{"compound": "SnPtO4", "space_group": "C2/m", "system": "free-standing 2D crystal, 3-layer", "method": "HSE06+D3", "remark": "doubtful", "mh* (harmonic average over directions) [m_e]": 2.814}
{"compound": "PbSn3SeS3", "space_group": "Cm", "method": "SOGGA", "mh* (harmonic average over directions) [m_e]": 0.160}
{"compound": "Mo2S2SeTe", "space_group": "Cm", "method": "rMGGAC", "mh* (harmonic average over directions) [m_e]": 1.114}
{"compound": "Ba4Zn2As2BiSb", "space_group": "Pm", "method": "N12", "remark": "doubtful: the gap is so narrow that the bands may be inverted", "mh* (harmonic average over directions) [m_e]": 0.096}
{"compound": "Ga2S2Te", "space_group": "Cc", "method": "PBEsol", "mh* (harmonic average over directions) [m_e]": 0.548, "GH [GPa]": 17.84, "polycrystalline Young's modulus (Hill) [GPa]": 44.13, "Poisson's ratio νH in the Hill approximation": 0.237, "aggregate compressional wave velocity VP [km s⁻¹]": 3.438}
{"compound": "Pb5S2Se3", "space_group": "Immm", "method": "LDA", "remark": "doubtful", "mh* (harmonic average over directions) [m_e]": 0.111}
{"compound": "HfSn2SiO8", "space_group": "Immm", "method": "LDA", "mh* (harmonic average over directions) [m_e]": 1.610}
{"compound": "AlOCl", "space_group": "Pca2_1", "method": "rVV10", "mh* (harmonic average over directions) [m_e]": 1.576}
{"compound": "KNaSr2Br6", "space_group": "R3", "method": "PBEsol", "mh* (harmonic average over directions) [m_e]": 1.181, "GH [GPa]": 5.99, "polycrystalline Young's modulus (Hill) [GPa]": 16.25, "elastic stiffness constant C11 [GPa]": 27.26, "elastic stiffness constant C12 [GPa]": 16.60, "elastic stiffness constant C13 [GPa]": 14.97}
{"compound": "In2Ga3P4As", "space_group": "Imm2", "method": "PBEsol", "mh* (harmonic average over directions) [m_e]": 0.155, "GH [GPa]": 40.87, "polycrystalline Young's modulus (Hill) [GPa]": 103.5, "Poisson's ratio νH in the Hill approximation": 0.266, "estimated Vickers hardness (empirical correlation) [GPa]": 6.171}
{"compound": "AgNCO", "space_group": "P2_1/m", "system": "free-standing 2D crystal, layer count 1", "method": "GAM", "mh* (harmonic average over directions) [m_e]": 1.204}
{"compound": "SnPt2Se6", "space_group": "P-31m", "method": "mBEEF", "mh* (harmonic average over directions) [m_e]": 0.706}
{"compound": "SiBiTe3", "space_group": "R-3", "system": "sheet, 2 layers", "method": "LDA", "mh* (harmonic average over directions) [m_e]": 0.608}
{"compound": "SrSiV2O8", "space_group": "P-3", "method": "PBEsol", "remark": "doubtful", "mh* (harmonic average over directions) [m_e]": 1.792}
{"compound": "KNaC2", "space_group": "Pnma", "method": "r2SCAN+D3(BJ)-ATM", "mh* (harmonic average over directions) [m_e]": 1.982}
{"compound": "K2HfHF5", "space_group": "Amm2", "method": "rSCAN", "remark": "doubtful", "mh* (harmonic average over directions) [m_e]": 7.709}
{"compound": "BaScAuS3", "space_group": "Cmcm", "method": "r²SCAN", "remark": "doubtful", "mh* (harmonic average over directions) [m_e]": 0.859}
{"compound": "Ca2V2O7", "space_group": "C2/m", "method": "r²SCAN", "remark": "doubtful", "mh* (harmonic average over directions) [m_e]": 3.788}
{"compound": "InAl2GaAs2Sb2", "space_group": "Cm", "method": "PBEsol+D3(BJ)", "mh* (harmonic average over directions) [m_e]": 0.120}
{"compound": "InSbSe", "space_group": "Pm", "system": "free-standing 2D crystal, 4-layer", "method": "r2SCAN+rVV10", "remark": "doubtful: the gap is so narrow that the bands may be inverted", "mh* (harmonic average over directions) [m_e]": 1.601}
{"compound": "Sn2GeSe3", "space_group": "P3m1", "method": "WC", "mh* (harmonic average over directions) [m_e]": 0.227}
{"compound": "Rb2Li4Ac2BiSb3", "space_group": "Cm", "method": "r²SCAN", "mh* (harmonic average over directions) [m_e]": 0.298, "GH [GPa]": 19.94, "polycrystalline Young's modulus (Hill) [GPa]": 47.22, "mixing enthalpy with respect to P-3m1 RbLi2AcBi2 and P-3m1 RbLi2AcSb2 [meV per atom]": 0.652, "Poisson's ratio νH in the Hill approximation": 0.184, "aggregate compressional wave velocity VP [km s⁻¹]": 3.146}
{"compound": "Fr3KCl4", "space_group": "Cmmm", "method": "PBEsol", "remark": "doubtful", "mh* (harmonic average over directions) [m_e]": 1.250}
{"compound": "Ca2Ti2SnO8", "space_group": "C2/m", "method": "r²SCAN", "mh* (harmonic average over directions) [m_e]": 2.552}